1. In2CdSiAs4 [I-4, No. 82]: r2SCAN magnetic moment per atom 0.00 Bohr magnetons per atom
2. ZnPbF6 [R-3, No. 148]: r2SCAN magnetic moment per atom 0.00 Bohr magnetons per atom
3. Ba2AgO3 [Immm]: HSE06 magnetic moment per atom 0.00 Bohr magnetons per atom
4. In3VO6 [R-3]: r²SCANh magnetic moment per atom 0.20 Bohr magnetons per atom
5. ordered GaTe0.25Se0.75 [P6_3mc, No. 186]: r²SCAN+rVV10 magnetic moment per atom 0.00 Bohr magnetons per atom
6. claudetite (diarsenic trioxide): r²SCAN+rVV10 magnetic moment per atom 0.00 Bohr magnetons per atom
7. Ir3Ba2O8 [P-1, No. 2]: r2SCAN magnetic moment per atom 0.23 Bohr magnetons per atom
8. α-dicobalt silicide: r2SCAN magnetic moment per atom 0.51 Bohr magnetons per atom
9. CuTi5Sb3 [P6_3/mcm, No. 193]: r2SCAN magnetic moment per atom 0.00 Bohr magnetons per atom
10. Ir3ScSi7 [R-3c, No. 167]: r2SCAN magnetic moment per atom 0.00 Bohr magnetons per atom
11. Mg2BO3F [Pnma, No. 62]: r²SCAN+rVV10 magnetic moment per atom 0.00 Bohr magnetons per atom
12. AlSrIO6 [P312, No. 149]: r2SCAN magnetic moment per atom 0.00 Bohr magnetons per atom